According to r2SCAN+rVV10 with HSE06 band edges, a film of hexagonal Ru(0001) on rhombohedral Sr3P2O8(0001) (remark: this method failed a lab check: a barrier's change between two metals on one substrate) has a φ_Bn of 4.48 eV and a φ_Bp of 3.06 eV. According to r2SCAN+rVV10 with HSE06 band edges, a film of rhombohedral LiPb(11-20) on cubic LiBr(100), fit 2 (remark: this method failed a lab check: a barrier's change between two metals on one substrate) has a φ_Bn of 2.39 eV and a φ_Bp of 3.74 eV. At the r2SCAN+rVV10 with HSE06 band edges level, a film of hexagonal TaSi2(0001) on cubic CaO(100) (remark: this method failed a lab check: a barrier's change between two metals on one substrate) shows a φ_Bn of 1.43 eV and a φ_Bp of 3.88 eV. At the DFT-r2SCAN level, tetragonal Nb9AuIn in I4mm shows a ΔE_f of -0.06 eV/atom. According to r2SCAN+rVV10 with HSE06 band edges, tetragonal Sr4As2O(001) on orthorhombic AlInN2(010) [wurtzite (10-10)] has a VBO (Sr4As2O − AlInN2) of 0.977 eV and a CBO (Sr4As2O − AlInN2) of 0.210 eV. According to r2SCAN+rVV10 with HSE06 band edges, a film of tetragonal MnPd(001) on orthorhombic CaZrO3(010) (remark: this method failed a lab check: a barrier's change between two metals on one substrate) has a φ_Bn of 1.24 eV and a φ_Bp of 4.39 eV. According to r2SCAN+rVV10, tetragonal YSi2(001) grown on cubic CaO(100) (remark: this method failed a lab check: work of separation) has a work of interfacial separation of 0.960 J m⁻². At the r2SCAN+rVV10 with HSE06 band edges level, Fm-3m BaF2(111) on C2/c SrGeO3(10-1) shows a VBO (BaF2 − SrGeO3) of -2.18 eV and a CBO (BaF2 − SrGeO3) of 1.39 eV. According to r2SCAN+rVV10 with HSE06 band edges, hexagonal BN(0001) on cubic InAs(110) has a VBO (BN − InAs) of -1.54 eV and a CBO (BN − InAs) of 3.68 eV. At the r2SCAN+rVV10 with HSE06 band edges level, trigonal SrMg2N2(10-11) on rhombohedral TeO3(01-12) shows a VBO (SrMg2N2 − TeO3) of 2.62 eV and a CBO (SrMg2N2 − TeO3) of 2.42 eV. According to r2SCAN+rVV10 with HSE06 band edges, P63/mmc Zr3Al3C5(0001) on F-43m BAs(110), fit 3 (remark: this method failed a lab check: a barrier's change between two metals on one substrate) has a φ_Bn of 1.50 eV and a φ_Bp of 0.257 eV. According to r2SCAN+rVV10, Fm-3m BaF2(111) on P-3m1 Mg3Sb2(0001), fit 2 has a work of interfacial separation of 0.826 J m⁻², a closest atomic contact across the interface of 1.92 angstrom and an interface dipole of -1.32 eV.